First-principles data

Calculations on interstitial H near the nitrided SiO2/4H-SiC(11-20) interface (4H-SiC side of interface 1, 3.7 Å deep, C_1Si_1 in the +1 state, Si_3 in the -1 state) with hybrid DFT (HSE06) (remark: one site in one model; shallow levels aren't counted) yield an equilibrium charge state for EF = E_VBM of 4H-SiC of 1 e and a lowest-formation-energy charge state at the 4H-SiC conduction band minimum of -1 e.